First-principles data

TM run on Ti3Al (P6_3/mmc, no. 194) (remark: doubtful: it includes the strain energy of another functional's geometry) finished: formation enthalpy = -0.29 eV/atom; vs expt.: formation enthalpy -23.5 kcal/mol, or -0.255 eV/atom (298 K)